Computed values

Task: estimate the LAK ΔSCF on r²SCAN geometries result for a Hf atom (bonded to 5 O at 1.99 to 2.22 Å, 1 H at 2.31 Å and 1 Pt at 3.00 Å; bonded to the added H; 3.0 Å into the monoclinic HfO2(010) from the electrode's outer plane) at H on O's site (1.7 Å into the monoclinic HfO2(010) from the electrode's outer plane) in a stack of Pt(111)-electrode/monoclinic HfO2(010)/Pt(111)-electrode structure (remark: atoms' shifts narrowly missed their lab check; one small model of the interface; the frozen core made Hf's shifts 21% too large in test molecules).
Answer: defect-induced shift in the Hf 4f binding energy of the same atom 0.20 eV

Task: estimate the r²SCAN+rVV10 result for a free-standing (01-11) film of 6 cation layers cut from hexagonal (P-3m1) La2O3 (planes indexed in a 3.9 × 3.9 × 6.1 Å lattice, (2×1) surface mesh, loading of 3 NH3/55 Å² on each face) (remark: not checked against measurements).
Answer: average bond length of surface NH2 bridging 2 metal atoms 2.64 Å, Bader group charge averaged over surface NH2 species with 2-fold cation coordination -0.74 e, average charge from Bader analysis for surface NH3 not attached to any cation -0.02 e, mean d(M–NH3) for surface NH3 bonded to 1 cation 2.79 Å, average Bader charge of surface NH3 bonded to 1 cation -0.01 e and average bond length of 3-fold coordinated surface O 2.35 Å

Task: estimate the r2SCAN result for Be migration by the vacancy mechanism in WC (P-6m2) (on W's site, paired with a vacancy of W).
Answer: q_Bader(Be) at the transition state 1.65 e, m_Be at the TS 0 μB, transition-state relaxation volume -1.4 Å³ and minimum Be-C distance at the transition state 1.93 Å

Q: What does HSE06-D3(BJ)//r²SCAN+rVV10 give for the reaction La-O-H* + SiH3(NiPr2) → La-O-SiH3* + HNiPr2 (next cycle's ligand exchange; following O-H* + LaCp3 → O-La(C5H5)2* + CpH and then O-La(C5H5)2* + H2O → O-La(C5H5)(OH)* + CpH and then O-La(C5H5)(OH)* + H2O → O-La(OH)2* + CpH; the grafted La is bonded to two O and two OH of the surface) on α-cristobalite SiO2(101) slab with 4.9 single Si–OH groups per square nanometer of surface (computational cell spanning 1.63 nm^2) (remark: not checked against measurements; the reference surface relaxed to a lower form; the starting fragment isn't quite the equation's)?
A: The reactant adsorption energy (negative if bound) is -1.17 eV, the overall reaction energy ΔE (isolated reactants → isolated products) is -0.51 eV, the reaction energy at the best site found, after byproduct desorption and relative to the separated reactants is -0.71 eV, the energy of reaction with all products still adsorbed, relative to the isolated reactants is -1.34 eV and the gaseous product desorption energy is 0.83 eV.

Task: estimate the r²SCAN+rVV10 on rev-vdW-DF2 geometries result for an ordered monolayer of the carboxylic acid C7H5F9O2 (R-COOH → RCOO* + ½ H2, R = 1H,1H,2H,2H-perfluorohexyl) on bare NiAl(110) (3.46 molecules per nm², 2 per cell) (remark: not checked against measurements).
Answer: monolayer formation energy per molecule from the uncoated substrate and the vapor (negative values favorable) -1.91 eV and WF of the uncoated surface 4.88 eV

Q: What does HSE06 ΔSCF on r²SCAN geometries give for a Zn atom (with a share of the trapped electrons; neighbours O at 1.95, 1.96 and 2.01 Å; nearest metal In at 2.77 Å; 2.07 Å from the defect) at an O vacancy (charge 0; the missing O was bonded to 2 In and 2 Zn; nearest metals In at 1.7 Å, Zn at 1.9 Å, Zn at 2.1 Å, In at 2.9 Å and Zn at 3.2 Å) in amorphous InZnO_x (In/Zn = 1/5) (remark: not checked against measurements; a learned potential made the glass; it may ionize in a larger cell)?
A: The zinc 2p core-level binding energy minus its mean value in the film without defects is -0.05 eV.

Task: estimate the HSE06 result for O_i near the a-HfO2/a-InGaZn4O7 interface (0.3 Å into a-HfO2 from interface 2, q = +2: 1 O neighbours, q = -2: 1 Hf + 1 In + 1 Zn neighbours) (remark: one site in one model; its depth differs with its charge).
Answer: total spin magnetization in charge state +1 1 μB, shortest bond length of the O atom, to O, charge state +1 1.300 Å, q_IAO(O), charge state +1 -0.34 e and highest Hirshfeld atomic spin density, on O, q = +1 0.50 μB

Task: estimate the HSE06 on r²SCAN geometries result for a Ga atom (bonded to 4 O at 1.82 to 1.87 Å) (the lower in coupling of 2 such) in amorphous GaZnO_x (Ga/Zn = 5/1) (quenched structure 5, no defects) (remark: such values missed their lab check; a learned potential made the glass).
Answer: quadrupole interaction constant C_Q of the ⁷¹Ga nucleus 10.9 MHz

Q: What does r2SCAN give for Ga and Gd co-doped wurtzite AlN (4.17% and 4.17% of cation sites, respectively) (zero stress, one Al44Ga2Gd2N48 special quasirandom structure (SQS)) (remark: the same calculation in r2SCAN+rVV10 missed its lab check)?
A: The εxx^∞ (x ⊥ c) is 4.39 and the out-of-plane optical dielectric constant (parallel to c) is 4.55.

Q: What does LAK on r²SCAN geometries give for an O atom (bonded to 1 In and 2 Ga; 2.31 Å from the defect) at an O vacancy with one H 2.4 Å away (charge -1; as H on metal; the missing O was bonded to 3 In and 1 Ga; the metals nearest to the vacant site are Ga at 1.4 Å, In at 1.9 Å, In at 2.1 Å, In at 2.5 Å and Ga at 3.4 Å) in amorphous form of InGaZnO4 (remark: such values missed their lab check; a learned potential made the glass; it may ionize in a larger cell; metals trap two of the electrons, and in HSE06 such forms are almost never as stable as charge +1)?
A: The nuclear quadrupole coupling constant C_Q of ¹⁷O is 5.80 MHz.

Task: estimate the r2SCAN result for the nitrogen vacancy with an added hydrogen atom near the interface of SiO2 deposited on the polar faces of GaN (distance from interface 1 3.9 Å, within GaN, (0001) Ga-face in contact with SiO2) (remark: one site in one model; not checked against measurements).
Answer: detachment energy of hydrogen as a free atom, with the charge state staying at +1 1.60 eV, detachment energy of hydrogen as a free atom, with the charge state staying at 0 2.47 eV and E_bind(H) (isolated-atom reference, exothermic positive, EF = E_CBM of GaN) 2.47 eV

Q: What does HSE06 on r²SCAN geometries give for an In atom (bonded to 6 O; to 5 O without the defect; 2.54 Å from the defect) at an O vacancy (charge +2; the missing O was bonded to 3 In; nearest metals In at 1.8 Å, In at 2.1 Å, In at 2.5 Å, In at 3.3 Å and Ga at 3.3 Å) in amorphous InGaO_x (In/Ga = 2/1) (remark: such values missed their lab check, which had only other elements; a learned potential made the glass; includes a lasting rearrangement of the glass)?
A: The ¹¹⁵In nuclear quadrupole coupling constant (C_Q) is 136 MHz.

Task: estimate the PBEsol on rescaled r²SCAN geometries result for C trapped at a vacancy in Zr (zirconium) (P6_3/mmc) (C adjacent to 6 Zr) (remark: not checked against measurements; a site further from the vacancy may bind it more).
Answer: ZPE-uncorrected E_bind(C_i–vacancy) with attraction taken as positive -0.06 eV and trapping energy of interstitial carbon at the vacancy (positive if trapping is favourable, including r2SCAN zero-point energy) -0.05 eV

Task: estimate the r²SCAN+rVV10 result for a C atom (bonded to 3 H and C; 1.6 Å above the adsorbate-free surface's top heavy atom) of intact adsorbed AlEt3 on β-Si3N4(0001) carrying 6.0 F nm⁻² and 6.0 NH nm⁻² (surface concentration Γ = 0.67 nm⁻²) (remark: at best metastable, as a reacted form is lower).
Answer: smallest bond length d(C–H) 1.09 Å, longest C–H bond length 1.10 Å and interatomic distance between bonded C atoms 1.53 Å

Task: estimate the r²SCAN+rVV10 result for an isolated slab with 6 metal-atom layers built from bulk ferroelectric Pca21 Hf0.5Zr0.5O2 in the (100) orientation (polar axis c, Hf and Zr in alternate planes, 1×2 cell, bare, doped with 1 Si for Hf per 51 Å² cell, dopants in the outermost cation layer at the face with the lower vacuum level before doping) (remark: not checked against measurements; the doped film is only metastable).
Answer: dopant-induced mean bond-vector change of cation layer 1 (layers counted from the face with the higher vacuum level prior to doping) 0.01 Å, dopant-induced mean bond-vector change of cation layer 2 (layers counted from the face with the higher vacuum level prior to doping) 0.02 Å, dopant-induced mean bond-vector change of cation layer 3 (layers counted from the face with the higher vacuum level prior to doping) 0.02 Å, dopant-induced mean bond-vector change of cation layer 4 (layers counted from the face with the higher vacuum level prior to doping) 0.05 Å, dopant-induced mean bond-vector change of cation layer 5 (layers counted from the face with the higher vacuum level prior to doping) 0.20 Å and dopant-induced mean bond-vector change of cation layer 6 (layers counted from the face with the higher vacuum level prior to doping) 0.28 Å

Q: What does r2SCAN give for Au diffusing by the vacancy mechanism in OsAl (Pm-3m) (occupying the Al lattice site, associated with a missing Al atom) (remark: not checked against measurements; a lower, disordered structure isn't counted; an upper bound; activation energies built on it missed their lab check)?
A: The barrier to long-range 3D migration is 4.24 eV and the energy of the highest solute–vacancy exchange transition state above the lowest-energy solute–vacancy pair is 1.10 eV.

Q: What does r²SCAN ΔSCF on r²SCAN+rVV10 geometries give for a C atom (bonded to H and 2 C; one of 3 alike) of intact adsorbed pyridine on bare Al(111) (coverage 0.91 per nm²) (remark: not checked against measurements; a charge-transfer final state, so the main line may lie higher)?
A: The core-level C 1s binding-energy shift (relative to C bonded to H and 2 C in gaseous pyridine, a mean over 3 such atoms, after adding the adsorbate-free surface's work function) is -1.63 eV and the final-state (screening) part of the C 1s shift (relative to C bonded to H and 2 C in gaseous pyridine, a mean over 3 such atoms, after adding the adsorbate-free surface's work function) is -3.01 eV.

Task: estimate the HISS result for a near-interface O vacancy in a-SiO2/β-Ga2O3(-201) (1.0 Å into the β-Ga2O3 from interface 1, total charge +2, reaction: H in the O vacancy + H on a nearby anion → the vacancy + H2) (remark: one path at one site in one model; not checked against measurements).
Answer: barrier for the forward reaction 2.66 eV, reverse energy barrier 0.16 eV and ΔE = E_final − E_initial 2.50 eV

Task: estimate the r2SCAN result for the H–N complex (H_i–N_O) in alpha-quartz germanium(IV) oxide (P3_121) (charge 0, C1 symmetry, atom: the defect's H, with 1 N as neighbours).
Answer: largest principal self-force constant with all other atoms frozen 40.5 eV/Å², on-site force constant along the intermediate principal axis (all other atoms fixed) 5.04 eV/Å², lowest eigenvalue of the single-atom Hessian (all other atoms frozen) 1.21 eV/Å² and harmonic zero-point energy difference (H minus D) 89 meV

Q: What does rev-vdW-DF2 give for WS2 (tungsten(IV) sulfide) (P6_3/mmc) (2H polytype, [2-1-10] uniaxial tension, all other stress components zero)?
A: The true stress in tension at 1% strain is 2.20 GPa, the true stress in tension at 2.5% strain is 5.19 GPa, the true stress in tension at 5% strain is 9.34 GPa, the true stress in tension at 7.5% strain is 12.7 GPa, the true stress in tension at 10% strain is 15.2 GPa and the true stress in tension at 12.5% strain is 17.1 GPa.

Q: What does binary-encounter-Bethe (BEB) theory on G0W0 levels//ωB97X-D3(BJ) give for gaseous CrCp(CO)(NO) (name: carbonyl(cyclopentadienyl)(nitrosyl)chromium) (remark: not checked against measurements; spin-contaminated)?
A: The maximum total ionisation cross section by electron impact is 22.1 Å² and the electron energy at the peak of the ionisation cross section is 82 eV.

Q: What does r²SCAN + T-matrix and Boltzmann transport give for substitutional Mo on the In site (MoIn) in cubic diindium trioxide (In site of C2 symmetry, charge state +2, 1 unpaired electrons, carrier scattering excluded, 1×10^20 cm^-3 defects) (remark: this method missed its lab check on dopants that give free carriers; the defect's scattering is probably a little low; leaves out scattering by the defect's spin or reorientation)?
A: The lattice thermal conductivity at 300 K with a boundary scattering length of 20 nm is 3.45 W/m-K, the lattice thermal conductivity at 300 K with a boundary scattering length of 100 nm is 5.68 W/m-K and the lattice thermal conductivity at 300 K with a boundary scattering length of 1000 nm is 9.61 W/m-K.

Task: estimate the r2SCAN result for Mn substituting for Co at the coincidence interface of Si-terminated CoSi2(111) with N-terminated wurtzite AlN(000-1) (substituting on the most compressed Co site, one solute atom per 1.10 nm², matched at 9:13 surface cells, rotated by 13.9°, AlN strained by 0.7% and 0.7%) (remark: not checked against measurements; an idealized interface, with no sites tried inside the AlN).
Answer: energy change on moving the solute from a substitutional site in bulk CoSi2 to the segregation site 0.03 eV

Q: What does HSE06 at r²SCAN's lattice give for the Si–Ge complex (SiY–GeY) in cubic yttrium sesquioxide (q = +2, point group C1)?
A: The interatomic distance d_Si–O from the defect Si, averaged over 4 adjacent O atoms is 1.682 Å.

Q: What does ωB97M-V//ωB97X-D3(BJ) give for the gas-phase insertion AlH(CH3)2 + SiHCl → AlH(SiHClCH3)(CH3) (remark: an atom bridges the metal and another atom in the product)?
A: The enthalpy change from reactants to products at 298 K is -179.8 kJ mol⁻¹, the reaction free energy ΔG at 100 °C and 1 bar is -116.0 kJ mol⁻¹, the reaction free energy ΔG at 200 °C and 1 bar is -99.1 kJ mol⁻¹, the reaction free energy ΔG at 300 °C and 1 bar is -82.4 kJ mol⁻¹ and the reaction free energy ΔG at 400 °C and 1 bar is -65.9 kJ mol⁻¹.

Q: What does one-shot HSE06 on r²SCAN+rVV10 orbitals and geometries give for a free-standing (101)-oriented anatase TiO2 film (I41/amd, 6 cation layers thick) (Ta,N co-doped 2×1 cell, 1 Ta on Ti and 1 N on O per 39 Å² cell, bare, dopants in the outermost cation layer) (remark: not checked against measurements; one-shot gaps come out too wide in this compound; the k-mesh can miss a band edge)?
A: The depth of the conduction band minimum below the vacuum level of the face near the dopants is 4.18 eV, the EA (far face) is 4.27 eV and the theoretical Eg (counting any surface states) is 3.81 eV.

Q: What does r²SCAN ΔSCF on r²SCAN+rVV10 geometries give for a surface Ta atom (bonded to H and 10 Ta; level with the adsorbate-free surface's top heavy atom; one of 3 alike) beside reacted AsH3 (split into As (on Ta) and 3 × H (on Ta)) on clean Ta(110) (surface concentration Γ = 0.81 nm⁻²) (remark: its lab check passed, but had no case like this; other products may be lower)?
A: The Ta 4f7/2 core-level binding energy (CLBE, Fermi-level reference, aligned to one measured peak) is 21.85 eV, the EB(Ta 4f7/2) − EB(substrate Ta 4f7/2) is 0.29 eV, the Ta 4f7/2 initial-state shift vs. the substrate line is 0.39 eV and the Ta 4f7/2 XPS shift due to final-state effects, measured from the substrate's own peak is -0.10 eV.

Q: What does r²SCAN ΔSCF on r²SCAN+rVV10 geometries give for a C atom (bonded to H and 2 C) of intact adsorbed hexafluoroacetylacetone (enol) on fluorinated monoclinic HfO2(001), with 7.6 bridging F per nm² (coverage 0.95 per nm²) (remark: not checked against measurements; one of several forms of this termination; the surface is metastable, as it has a lower form; at best metastable, as a reacted form is lower)?
A: The ΔEB(C 1s) relative to C bound to H and 2 C in gaseous H(hfac) is -1.75 eV, the initial-state part of the C 1s shift (relative to C bonded to H and 2 C in gaseous Hhfac) is -0.42 eV and the final-state (screening) part of the C 1s shift (relative to C bonded to H and 2 C in gaseous Hhfac) is -1.33 eV.

Task: estimate the HSE06 result for the Na–N complex (NaZn–NO) in zincite (zinc monoxide) (charge -1, spin 1/2, about C3v symmetry, nucleus: N with 3 Zn at 1.93 Å and 1 Na at 2.30 Å, part of the defect and with the most spin).
Answer: atomic p spin population ρp (PAW sphere) 0.545 electrons

Task: estimate the PBEsol with a finer k-mesh on r²SCAN+rVV10 geometries result for a short-circuited TiN(111)/HfO2(001)/TiN(111) capacitor with a polar Pca2_1 film and Ti-terminated electrodes (8 cation planes thick, rock-salt TiN strained to fit the film, abrupt single-domain model, polarization counted from cubic fluorite, with 1/2 O added for each outermost cation at its top interface, at the top electrode) (remark: the same calculation in r2SCAN+rVV10 missed its lab check; includes any change in the interface's bonding).
Answer: Φn(P away from electrode) − Φn(P toward electrode) 0.09 eV

Task: estimate the PBEsol on r²SCAN+rVV10 geometries result for a short-circuited Mo(110)/Hf0.5Zr0.5O2(001)/Mo(110) capacitor with a polar Pca2_1 film (ordered-alloy slab of 8 cation planes, bcc Mo strained to fit the slab, abrupt single-domain approximation, polarization with respect to cubic fluorite, 1/2 N introduced per terminating cation at the upper interface) (remark: not checked against measurements; such voltages were far off in lab checks, mostly with the wrong sign).
Answer: Vbi at D = 0 (top electron barrier minus bottom) -0.01 V

Q: What does DD-RSH-CAM give for an Au interstitial defect (Au_i) in β-moly disilicide (remark: a lower state may be missing; a charge may not be stable; a further charge may be stable; this method missed its lab check)?
A: The highest thermodynamically stable charge state is 1 e and the minimum stable charge q_min is -1 e.